DFT results

[r2SCAN+rVV10] α-cristobalite SiO2(101) with 4.9 single silanols per nm², band of the Si-O stretch of O bonded to Si and Zr (one mode per cell) at the reacting site before the step Zr-O-H* + Hf(NMe2)4 → Zr-O-Hf(NMe2)3* + HNMe2 (earlier: ZrCl4 binds at O-H and loses Cl as HCl, then H2O replaces the grafted group's Cl with OH, releasing HCl (three times)), 1.6 nm² cell: mean bond distance of the stretching bonds = 1.609 Å, Cartesian IFC between the bonded atoms in the bond direction = 26.2 eV/Å², share of the assigned vibration in the band = 45 %
[HSE06 on r2SCAN geometries] amorphous Ga-Zn mixed oxide with a molar Ga-to-Zn ratio of 5:1, O atom (bonded to 2 Ga and 1 Zn; 3.61 Å from the defect) at interstitial H (charge -1; as a hydroxyl; nearest metals Ga at 2.4 Å, Ga at 2.5 Å, Ga at 2.9 Å, Ga at 3.0 Å and Ga at 3.2 Å) (remark: such values missed their lab check; a learned potential made the glass; metals trap two of the electrons; includes a lasting rearrangement of the glass): nuclear quadrupole coupling constant C_Q of ¹⁷O = 4.78 MHz
[r²SCAN] diamond cubic Si (space group Fd-3m), S on Si's site next to Zn on Si's site, in its lowest form at each charge: lowest eigenvalue of the elastic dipole tensor in charge state +1, with the Fermi level at the VBM (positive for lattice expansion) = -4.1 eV, median eigenvalue of Pij for q = +1 and EF = Ev (positive = lattice expansion) = 2.9 eV, largest principal value of the elastic dipole tensor in charge state +1 with the Fermi level at the VBM (positive for lattice expansion) = 3.1 eV
[harmonic transition-state theory on optB88-vdW//rev-vdW-DF2] SiHCl3* → SiHCl2* + Cl* step on PtSi(011) with Si termination, axes b < a < c, and 5.1 F per nm² preadsorbed, in-plane cell area 1.58 nm² (remark: the same calculation in rev-vdW-DF2 missed its lab check on clean surfaces' barriers; the surface itself rearranges; the layer rearranges into a higher form than its reference, and a lower one may exist): log10(k_rev/s⁻¹) at 300 °C, per site at unit coverages = -1.8
[a collision-limit estimate on r2SCAN-D4//PBE0-D3(BJ)] gas-phase reaction TaF5(NCMe) → TaF5 + MeCN, NCMe: acetonitrile (remark: not checked against measurements): upper-limit estimate of log10(k∞ / s⁻¹) at T = 200 °C = 7.3, upper-limit estimate of log10(k∞ / s⁻¹) at T = 300 °C = 9.0, upper-limit estimate of log10(k∞ / s⁻¹) at T = 400 °C = 10.2
[RPBE//r2SCAN+rVV10] I-covered Au(100) at a coverage of 3.0 I atoms/nm², starting from the clean surface, surface area of 1.34 nm² per cell (remark: r2SCAN+rVV10 missed its lab check on level shifts): surface work function = 4.90 eV, ΔΦ relative to the unmodified surface = 0.05 eV
[ωB97M-V/SMD//B3LYP-D4] reaction in which HF cleaves the B–O bond of the borosilicate glass model fragment B(OH)2-OSi(OH)3 in an aqueous medium, with 4 extra explicit water molecules and 1 M etchant, via an associative route other than the lowest route identified (remark: this method missed its lab check): activation free energy at 25 °C (largest rise from the reactants or any earlier minimum) = 49.6 kJ/mol
[HSE06] 4H-SiC, Mg–Ti complex (Mg_{Si}–Ti_{Si}), 4H polytype, charge 0, spin 1, on the quasi-cubic site of Si and the quasi-cubic site of Si, about C1 symmetry, nucleus: Ti with 4 C at 1.91 to 2.03 Å, part of the defect, 4.98 Å from the atom with the most spin (remark: not checked against measurements; the ground state is unsure; the sign means little, as η is near 1): CQ(⁴⁷Ti) = -18.1 MHz, EFG asymmetry (Vxx − Vyy)/Vzz = 0.97
[r2SCAN+rVV10] one Sc atom on free-standing monolayer 1H-WSe2 with a vacancy of one W and all its six Se neighbours, where it lands: Bader charge on the Sc atom = 1.63 e, m_Hirshfeld(Sc) = 0.08 μ_B, total magnetisation = 1 μ_B, d_min(Sc–Se) = 2.59 Å, d_min(Sc–W) = 2.97 Å
[r²SCAN] Ga2O3 (space group R-3c), cleavage on the (0001) plane, corundum-type structure, cut between atomic planes 0.60 Å apart, with Ga outermost on both sides (remark: not checked against measurements): Griffith work of fracture after relaxation in a 1×1 in-plane cell (both fracture surfaces together) = 2.45 J m-2, unrelaxed cleavage energy (total for both faces) = 5.33 J m-2, maximum traction under rigid separation = 38.4 GPa, separation δ at maximum traction = 0.53 Å, unrelaxed cleavage energy per broken bond = 1.20 eV
[ωB97M-V/C-PCM//B3LYP-D4] aqueous-phase scission of the silicon–oxygen bond in Si(OSiH3)(OH)2-OSiH3 (a molecular model for SiO2) by the F⁻ ion, associative pathway, 2 additional explicit waters, etchant concentration 1 mol/L (remark: this method missed its lab check): activation free energy at 25 °C (largest rise from the reactants or any earlier minimum) = 44.7 kJ/mol, log10(k_Eyring/s⁻¹) per bond at 25 °C with 1 mol/L etchant = 5.0
[r²SCAN] AlTi2C (space group P6_3/mmc, #194), cleavage fracture on (10-10) planes, MAX-phase structure, a corrugated cut whose sides interlock by 0.88 Å, with Al outermost on both sides (remark: r2SCAN probably overstates the clean faces' magnetism; this cut was chosen for its relaxed work, and a flat one may break fewer bonds): unrelaxed E_sep (opening δ = 0.15 Å) = 0.138 J m-2, unrelaxed E_sep (opening δ = 0.3 Å) = 0.469 J m-2, unrelaxed E_sep (opening δ = 0.45 Å) = 0.898 J m-2, unrelaxed E_sep (opening δ = 0.56 Å) = 1.237 J m-2, unrelaxed E_sep (opening δ = 0.6 Å) = 1.362 J m-2, unrelaxed E_sep (opening δ = 0.8 Å) = 1.962 J m-2
[r2SCAN ΔSCF] wurtzite AlN, Zn–vacancy complex (Zn_{Al}–Vac_{N}), charge -2, atom: N with 3 Al at 1.83 to 1.86 Å and 1 Zn at 2.08 Å, 2.1 Å from the defect (remark: such values missed their lab check): EB(N 1s) − EB(N 1s, perfect crystal) = -1.78 eV, initial-state N 1s binding-energy shift with respect to the pristine crystal = -1.46 eV, final-state term of the N 1s CLS (referenced to the defect-free bulk) = -0.32 eV
[rev-vdW-DF2] the reaction SiHCl3* → SiHCl2* + Cl* on Ni/Si-terminated NiSi(111) precovered with 1.9 (Cp) per nm², 1.54 nm² cell (remark: the surface itself rearranges; the layer rearranges into a higher form than its reference, and a lower one may exist; a lower path, on which other bonds change too, may exist; the saddle is mainly another motion than the bond's breaking): breaking Si-Cl bond distance at the TS = 2.06 Å, ν_imag of the transition state (magnitude, slab frozen) = 84 cm⁻¹, Bader charge on the adsorbate in the transition state (net) = -0.14 e, ZPE difference between transition state and initial state = -0.02 eV
[HSE06] A-La2O3, Co incorporated on the La sublattice, N↑ − N↓ equivalent to 6 μB at q = +2 and 5 μB at q = +1 (remark: the same atoms are lower as another defect; the spin is unsure; the host itself traps this carrier about as well): ε(2+/+) − Ev = 0.61 eV, Ec − ε(2+/+) = 4.63 eV
[r2SCAN ΔSCF on r2SCAN+rVV10 geometries] β-Si3N4 (10-10) surface without adsorbates, surface Si atom (bonded to 3 N, and to C of the adsorbate; 0.5 Å above the adsorbate-free surface's top heavy atom; one of 2 alike) beside reacted GaMe3 (split into CH3Ga (on N) and 2 × CH3 (on Si)), surface concentration Γ = 0.76 nm⁻² (remark: its lab check passed, but had no case like this; other products may be lower): Si 2p3/2 core ionization energy (relative to the vacuum level of the surface with no adsorbate, calibrated using one experimental peak) = 107.48 eV, XPS chemical shift of Si 2p3/2 from the substrate component = 0.09 eV, initial-state part of BE(Si 2p3/2) − BE(substrate Si 2p3/2) = -0.08 eV, final-state term of ΔEB(Si 2p3/2) relative to the substrate peak = 0.17 eV